Simulation summary

Q: What does HSE06 give for the neutral lithium interstitial (Li_i) in Cs3CoCl5 (space group No. 140) (36-atom supercell) (remark: doubtful)?
A: The calculated largest spacing between adjacent energy levels near the Fermi level is 1.919 eV.

Task: estimate the rVV10 result for a two-dimensional structure of beta-TcCl3 (number of layers: 2).
Answer: work function φ 5.55 eV

Task: estimate the r²SCAN+D3(BJ) result for sulfur substituting for chlorine (S_Cl) in ReCl2Br2 (space group No. 71) (1-in-12 replacement).
Answer: calculated largest spacing between adjacent energy levels near the Fermi level 0.274 eV and calculated HOMO-LUMO gap 0.274 eV

Q: What does r²SCAN+rVV10 give for Pb2SeO4F2 (space group No. 15)?
A: The harmonic average of the effective mass of holes over crystal directions is 1.216 m0.

Q: What does r2SCAN give for Sr2MgAg3Al4 (space group No. 115)?
A: The average DOS within approximately ±0.4 eV of the Fermi level is 0.494 states/eV per atom.

Task: estimate the r²SCAN+SOC result for Nb4SnC2S(11-20) (space group No. 187) (thickness t = 4.9 Å).
Answer: average DOS within approximately ±0.2 eV of the Fermi level 0.528 states/eV per atom

Q: What does PBEsol give for ScZrNi2(110) (space group No. 225) (thickness t = 4.5 Å)?
A: The surface energy σ is 1.43 J/m².

Task: estimate the rVV10 result for Al substituting for In (site 1 of 4) in In4Te2SeS (space group R3m) (1 in 16).
Answer: substitution energy -0.27 eV